Calculated properties

2H-molybdenum diselenide in P63/mmc, erbium-for-molybdenum substitution (ErMo); r2SCAN+rVV10 with HSE06 band edges (remark: the carriers may be the host's own; this method missed its lab check on levels); E_ZPL (electron capture, initial charge 0) 1.06 eV; relaxation energy for electron capture in charge state 0 0.02 eV; spectral width of the emission at T = 300 K (e⁻ capture, initial q = 0) 0.08 eV
GaAl3P4 in P-43m, molybdenum interstitial defect (Mo_i), atomically ordered alloy; r2SCAN with HSE06 band edges (remark: a lower state may be missing); zero-phonon line (ZPL) for hole capture at q = 0 1.15 eV; reorganisation energy λ for hole capture by a centre of charge 0 0.18 eV; ⟨ħω⟩ (h⁺ capture, initial q = 0) 41 meV; lower bound on the electron–phonon coupling strength (Huang–Rhys S) for hole capture at defect charge 0 4.3; classical activation barrier to radiationless hole capture at a centre of charge 0 1.35 eV; spectral width of the emission at T = 300 K (h⁺ capture, initial q = 0) 0.25 eV
Mg3CdTe4 in P-43m, Ni on Mg's site, an ordered alloy; hybrid DFT (HSE06) (remark: this method missed its lab check on levels); zero-phonon line (ZPL) for hole capture at q = -1 1.68 eV; reorganisation energy λ for hole capture by a centre of charge -1 0.20 eV; ⟨ħω⟩ (h⁺ capture, initial q = -1) 24 meV; lower bound on the electron–phonon coupling strength (Huang–Rhys S) for hole capture at defect charge -1 8.6; classical activation barrier to radiationless hole capture at a centre of charge -1 2.68 eV; peak emission energy Eem for hole capture at charge -1 (if radiative) 1.48 eV
α-quartz germanium dioxide in P3121, rhodium-for-germanium substitution (RhGe); DD-RSH-CAM; zero-phonon line (ZPL) for hole capture at q = -1 4.88 eV; reorganisation energy λ for hole capture by a centre of charge -1 1.42 eV; ⟨ħω⟩ (h⁺ capture, initial q = -1) 73 meV; classical activation barrier to radiationless hole capture at a centre of charge -1 2.12 eV; peak emission energy Eem for hole capture at charge -1 (if radiative) 3.47 eV; spectral width of the emission at T = 300 K (h⁺ capture, initial q = -1) 0.80 eV
zirconium silicate in I41/amd, nickel-for-silicon substitution (NiSi); DD-RSH-CAM (remark: this method missed its lab check on levels); zero-phonon line (ZPL) for hole capture at q = -2 4.11 eV; reorganisation energy λ for hole capture by a centre of charge -2 1.22 eV; ⟨ħω⟩ (h⁺ capture, initial q = -2) 88 meV; lower bound on the electron–phonon coupling strength (Huang–Rhys S) for hole capture at defect charge -2 13.9; classical activation barrier to radiationless hole capture at a centre of charge -2 1.72 eV; peak emission energy Eem for hole capture at charge -2 (if radiative) 2.90 eV
luzonite Ga3AlAs4, platinum-for-aluminum substitution (PtAl), atomically ordered alloy; hybrid DFT (HSE06) (remark: a lower state may be missing); E_ZPL (electron capture, initial charge 0) 0.88 eV; relaxation energy for electron capture in charge state 0 0.17 eV; avg. phonon energy (e⁻ capture at q = 0) 20 meV; lower bound on the electron–phonon coupling strength (Huang–Rhys S) for electron capture at defect charge 0 8.4; classical activation energy for non-radiative electron capture by a centre of charge 0 0.74 eV; peak photon energy emitted if electron capture by the 0 charge state is radiative 0.71 eV
bixbyite scandium oxide, silver-for-scandium substitution (AgSc), site 8a, first coordination shell 6 × O, average site–O distance 2.12 Å; hybrid DFT (HSE06); E_ZPL (electron capture, initial charge -1) 3.09 eV; relaxation energy for electron capture in charge state -1 1.26 eV; avg. phonon energy (e⁻ capture at q = -1) 63 meV; lower bound on the electron–phonon coupling strength (Huang–Rhys S) for electron capture at defect charge -1 20.1; classical activation energy for non-radiative electron capture by a centre of charge -1 0.66 eV; peak photon energy emitted if electron capture by the -1 charge state is radiative 1.83 eV
PbZrO3 in Pbam, interstitial Au; r2SCAN with HSE06 band edges (remark: a lower state may be missing; the carriers may be the host's own); zero-phonon line (ZPL) for hole capture at q = -1 2.21 eV; reorganisation energy λ for hole capture by a centre of charge -1 0.77 eV; ⟨ħω⟩ (h⁺ capture, initial q = -1) 44 meV; lower bound on the electron–phonon coupling strength (Huang–Rhys S) for hole capture at defect charge -1 17.7; classical activation barrier to radiationless hole capture at a centre of charge -1 0.67 eV; spectral width of the emission at T = 300 K (h⁺ capture, initial q = -1) 0.52 eV
MgZnO2 in Pmc21, W on Zn's site, an ordered alloy; DD-RSH-CAM; zero-phonon line (ZPL) for hole capture at q = +2 3.08 eV; reorganisation energy λ for hole capture by a centre of charge +2 1.27 eV; ⟨ħω⟩ (h⁺ capture, initial q = +2) 81 meV; lower bound on the electron–phonon coupling strength (Huang–Rhys S) for hole capture at defect charge +2 15.7; classical activation barrier to radiationless hole capture at a centre of charge +2 0.64 eV; peak emission energy Eem for hole capture at charge +2 (if radiative) 1.81 eV
InAlP2 in P-4m2, antimony-for-aluminum substitution (SbAl); DD-RSH-CAM; E_ZPL (electron capture, initial charge +2) 1.33 eV; relaxation energy for electron capture in charge state +2 0.30 eV; avg. phonon energy (e⁻ capture at q = +2) 38 meV; lower bound on the electron–phonon coupling strength (Huang–Rhys S) for electron capture at defect charge +2 7.9; classical activation energy for non-radiative electron capture by a centre of charge +2 0.87 eV; peak photon energy emitted if electron capture by the +2 charge state is radiative 1.03 eV
Zn4SeS3 in P-43m, interstitial Cr, an ordered alloy; r2SCAN with HSE06 band edges (remark: a lower state may be missing); E_ZPL (electron capture, initial charge +2) 2.05 eV; relaxation energy for electron capture in charge state +2 0.54 eV; spectral width of the emission at T = 300 K (e⁻ capture, initial q = +2) 0.40 eV
MgZn3Se4 in P-43m, As on Mg's site, an ordered alloy; r2SCAN with HSE06 band edges; zero-phonon line (ZPL) for hole capture at q = 0 1.90 eV; reorganisation energy λ for hole capture by a centre of charge 0 0.95 eV; ⟨ħω⟩ (h⁺ capture, initial q = 0) 13 meV; lower bound on the electron–phonon coupling strength (Huang–Rhys S) for hole capture at defect charge 0 71.2; classical activation barrier to radiationless hole capture at a centre of charge 0 0.24 eV; spectral width of the emission at T = 300 K (h⁺ capture, initial q = 0) 0.53 eV
greenockite (cadmium sulfide), bismuth-for-sulfur substitution (BiS); r2SCAN+rVV10 with HSE06 band edges (remark: this method missed its lab check on levels); zero-phonon line (ZPL) for hole capture at q = -1 1.46 eV; reorganisation energy λ for hole capture by a centre of charge -1 0.34 eV; ⟨ħω⟩ (h⁺ capture, initial q = -1) 21 meV; lower bound on the electron–phonon coupling strength (Huang–Rhys S) for hole capture at defect charge -1 16.3; classical activation barrier to radiationless hole capture at a centre of charge -1 0.92 eV; spectral width of the emission at T = 300 K (h⁺ capture, initial q = -1) 0.32 eV
ferroelectric lithium tantalate in R3c, platinum-for-lithium substitution (PtLi); DD-RSH-CAM (remark: a charge may not be stable); zero-phonon line (ZPL) for hole capture at q = +2 3.90 eV; reorganisation energy λ for hole capture by a centre of charge +2 1.92 eV; ⟨ħω⟩ (h⁺ capture, initial q = +2) 56 meV; lower bound on the electron–phonon coupling strength (Huang–Rhys S) for hole capture at defect charge +2 34.2; classical activation barrier to radiationless hole capture at a centre of charge +2 0.51 eV; peak emission energy Eem for hole capture at charge +2 (if radiative) 1.97 eV
Al4Sb3As in P-43m, Li on Al's site, an ordered alloy; r2SCAN+rVV10 with HSE06 band edges; E_ZPL (electron capture, initial charge -1) 0.81 eV; relaxation energy for electron capture in charge state -1 0.15 eV; avg. phonon energy (e⁻ capture at q = -1) 33 meV; lower bound on the electron–phonon coupling strength (Huang–Rhys S) for electron capture at defect charge -1 4.7; classical activation energy for non-radiative electron capture by a centre of charge -1 0.71 eV; spectral width of the emission at T = 300 K (e⁻ capture, initial q = -1) 0.22 eV
Al7BN8 in Cm, lithium interstitial defect (Li_i), atomically ordered alloy; hybrid DFT (HSE06) (remark: a lower state may be missing; the carriers may be the host's own; this method missed its lab check on levels); zero-phonon line (ZPL) for hole capture at q = 0 3.88 eV; reorganisation energy λ for hole capture by a centre of charge 0 1.34 eV; ⟨ħω⟩ (h⁺ capture, initial q = 0) 88 meV; classical activation barrier to radiationless hole capture at a centre of charge 0 1.19 eV; peak emission energy Eem for hole capture at charge 0 (if radiative) 2.53 eV; spectral width of the emission at T = 300 K (h⁺ capture, initial q = 0) 0.84 eV